compound  space group  theory  formation energy from the elements [eV atom⁻¹]
La-Ga-Al compound La₃Ga₃Al₈  #71  DFT-r2SCAN  -0.44
CuCdSnO4  Imma  r2SCAN+U  -1.45
Sc-Ni-Sn compound Sc₂Ni₂Sn  #71  DFT-r2SCAN  -0.57
LaFeN₃ (lanthanum iron nitride)  #12  DFT-r2SCAN  -0.61
TlCmW₂O₈  #15  DFT-r2SCAN  -2.53
Pr7AlBr12  R-3  r2SCAN+rVV10  -1.80
Ba-Sr-Cu-Zn compound BaSrCuZn  #160  r2SCAN+rVV10  -0.10
Ti-Ni-Ru compound Ti₄NiRu₃  #47  DFT-r2SCAN  -0.70
Sr-Ca-Zn compound SrCa₅Zn₆  #65  DFT-r2SCAN  -0.21
In-Ga-Bi compound In₉Ga₂Bi  #123  DFT-r2SCAN  0.06
Ba₂ErCl₇ (barium erbium chloride)  #14  r2SCAN+rVV10  -2.92
Ta2MoPt  P4/mmm  DFT-r2SCAN  -0.38
Fe-Pd compound Fe₃Pd₄  #12  DFT-r2SCAN  -0.11
Rb₂RuBr₂Cl₄  #139  r2SCAN+rVV10  -1.44
NaEuHfNbO₆  #216  DFT-r2SCAN  -3.15
Co4CuAl5  P4/mmm  DFT-r2SCAN  -0.48
SrGaGe  P3m1  DFT-r2SCAN  -0.62
Sr2GaGe  P21/m  DFT-r2SCAN  -0.64
La-Ir-Pt compound La₄IrPt  #15  DFT-r2SCAN  -0.76
Sr-Cu-Ga compound SrCu₂Ga₃  #191  DFT-r2SCAN  -0.33
Sc-Hf-Co compound Sc₂HfCo₃  #164  DFT-r2SCAN  -0.36
FeTaO₄ (iron(III) tantalate)  #35  r2SCAN+U  -2.58
Ba2CoF6  C2/m  r2SCAN+U  -3.53
SrIn₂PaCl₈ (strontium indium protactinium chloride)  #47  r2SCAN+rVV10  -1.97